DFT results

Compound & System & Method & Remark & Result \\
\hline
low-cristobalite SiO$_2$(101) carrying 4.9 single (Q³) SiOH groups per 100 Å² & reaction O-Zr(NEtMe)3* + H2S → O-Zr(NEtMe)2(SH)* + HNEtMe (co-reactant's ligand exchange; following O-H* + Zr(NEtMe)4 → O-Zr(NEtMe)3* + HNEtMe; the grafted Zr is bonded to one O and one OH of the surface), calculated in a cell of 1.63 square nanometers & transition-state theory on HSE06-D3(BJ)//r2SCAN+rVV10 & r2SCAN+rVV10 missed its lab check on barriers & log10 of the rate constant of crossing the barrier in s⁻¹ (from an intermediate, 100 °C) 3.1; log10 of the rate constant of crossing the barrier in s⁻¹ (from an intermediate, 200 °C) 4.7; log10 of the rate constant of crossing the barrier in s⁻¹ (from an intermediate, 300 °C) 5.6; log10 of the rate constant of crossing the barrier in s⁻¹ (from an intermediate, 400 °C) 6.3 \\
bare β-Si3N4(0001) & reaction ZrCl4 → ZrCl3* + Cl* (dissociative adsorption), calculated in a cell of 1.50 square nanometers & transition-state theory on r2SCAN+rVV10 & this method missed its lab check on barriers; a higher saddle may lie on the way; other bonds change too & log10 of the rate constant of crossing the barrier in s⁻¹ (from the adsorbed state, 100 °C) -16.0; log10 of the rate constant of crossing the barrier in s⁻¹ (from the adsorbed state, 200 °C) -9.8; log10 of the rate constant of crossing the barrier in s⁻¹ (from the adsorbed state, 300 °C) -5.7; log10 of the rate constant of crossing the barrier in s⁻¹ (from the adsorbed state, 400 °C) -2.9 \\